DFT results

Formula & Case & Method & Remark & Log10 of the rate of crossing the barrier in s⁻¹ (from the gas at 1 Torr, per free site, 25 °C) & Log10 of the rate of crossing the barrier in s⁻¹ (from the gas at 1 Torr, per free site, 250 °C) & Log10 of the rate of crossing the barrier in s⁻¹ (from the gas at 1 Torr, per free site, 600 °C) \\
\hline
H-terminated Si(110) (one H per surface Si atom) & etch step (*Si)(*SiH)2SiH + HF(g) → (*Si)(*SiH)2SiF + H2(g) (HF replacing H), simulation cell of 1.25 nm² & transition-state theory on RPBE//r2SCAN+rVV10 & r2SCAN+rVV10 missed its lab check on barriers & -20.5 & -10.3 & -4.7 \\